Computed values

Ru substituting for Ti at the (131) twin boundary in C54 TiSi2, one solute atom per 0.73 nm², with a the shortest axis and c the longest by RPBE (remark: not checked against measurements) → segregation energy from a substitutional site in bulk TiSi2 (negative if bound) (most stable site) -0.27 eV
substitution of Ti by S at the coherent interface formed by C54 TiSi₂(001) and the O-terminated (0001) surface of α-quartz SiO₂, substituting on the most open Ti site, one solute atom per 0.59 nm², matched at 1:1 surface cells, rotated by 0.1°, SiO2 strained by -2.9% and -3.4%, with a the shortest axis and c the longest by r2SCAN (remark: not checked against measurements; an idealized interface, with no sites tried inside the SiO2; a lower, rearranged form isn't counted; the solute relaxes over 1 Å off that site) → segregation energy from a substitutional site in bulk TiSi2 (negative if bound) -2.64 eV
S substituting for Ti at the coincidence interface of C54 TiSi2(001) with Ti-terminated TiN(111), one solute atom per 1.38 nm², matched at 7:19 surface cells, rotated by 4.2°, TiN strained by -3.1% and -3.6%, with a the shortest axis and c the longest by RPBE (remark: not checked against measurements; an idealized interface, with no sites tried inside the TiN; the host has moments that may be an artifact; the interface was relaxed in a higher electronic state) → segregation energy from a substitutional site in bulk TiSi2 (negative if bound) (most stable site) -3.07 eV